Computed values

[DFT-PBEsol] Cu in Fm-3m, solute Co on the (100) surface, unreconstructed, with the step along [011], on the vicinal (9 -1 1) surface with terraces 11.4 Å wide, one Co per 7.6 Å of step, with Co as an adatom on the terrace: local magnetic moment on Co = 1.8 μ_B
[r2SCAN+rVV10 on rescaled PBEsol geometries] hexagonal Ru (ruthenium) in P6_3/mmc, no. 194, solute Co on the (0001) surface, one Co adatom for each 8.1 Å of step, occupying an hcp hollow on the terrace, with the square-microfaceted close-packed A step, on a non-reconstructed (01-19) vicinal face whose terraces average 10.5 Å across and are bounded alternately by A and B steps (remark: this functional magnetizes the slab; a lower electronic state may be missing): local magnetic moment on Co = 2.1 μ_B